Simulation summary

## HgCdTeSe [R3m]
r²SCAN+rVV10 results
net magnetic moment μ: 0.00 μ_B/atom

## perovskite CaPbO3
PBE0 results
net magnetic moment μ: 0.00 μ_B/atom

## Ca5ScO6 [C2/m]
DFT (r2SCAN) results
net magnetic moment μ: 0.00 μ_B/atom

## Y2CS [R-3m]
hybrid DFT (HSE06) results
net magnetic moment μ: 0.00 μ_B/atom

## Cu2CdGeTe2S2 [C2]
HSEsol results
net magnetic moment μ: 0.00 μ_B/atom

## Mg4ZnSe5 [Cmc21]
HSEsol results
net magnetic moment μ: 0.00 μ_B/atom

## BaAg2Zn3 [Cmcm]
DFT (r2SCAN) results
net magnetic moment μ: 0.00 μ_B/atom

## SrAu2O4 [I41/a]
DFT (r2SCAN) results
net magnetic moment μ: 0.00 μ_B/atom

## Sr2PdO3 [Immm]
DFT (r2SCAN) results
net magnetic moment μ: 0.00 μ_B/atom

## MnNi6As [P4/mmm]
DFT (r2SCAN) results
net magnetic moment μ: 0.87 μ_B/atom

## Zn5Se4S [I-4]
DFT (r2SCAN) results
net magnetic moment μ: 0.00 μ_B/atom

## InAlN2 [Pna21]
DFT (r2SCAN) results
net magnetic moment μ: 0.00 μ_B/atom